Hf2ZrTiO8 in P-42m (-1.2% biaxial strain in the (001) plane) was studied in PBEsol, where its energy relative to the unstrained cell equals 4.837 meV/atom and its mean in-plane stress, positive in tension equals -5.873 GPa.